Calculated properties

According to DD-PBE0 on HSE06 geometries, Cd substituting for Ga adjacent to Fe substituting for Ga in gallium nitride (charge -1, spin 5/2, about Cs symmetry, nucleus: Ga with 4 N at 1.94 to 1.95 Å, 3.19 Å from the atom with the most spin, mean of 2 alike) has a quadrupole coupling eQVzz/h of ⁶⁹Ga of -2.22 MHz and a net spin on the atom (in its Voronoi cell) of 0.009 electrons. At the hybrid DFT (HSE06) level, F substituting for O adjacent to Fe substituting for Ga in monoclinic gallium oxide (charge 0, spin 2, on the O site with 3 Ga at a mean 1.91 Å and the Ga site with 6 O at a mean 2.00 Å, about C1 symmetry, nucleus: Ga with 4 O at 1.82 to 1.87 Å, 3.3 Å from the atom with the most spin) shows a quadrupole coupling eQVzz/h of ⁶⁹Ga of 17.9 MHz, a field-gradient asymmetry η of 0.17, a net spin on the atom (in its Voronoi cell) of 0.004 electrons, a net s spin on the atom (in its PAW sphere) of 0.002 electrons, a net p spin on the atom (in its PAW sphere) of 0.002 electrons and a net d spin on the atom (in its PAW sphere) of 0.001 electrons.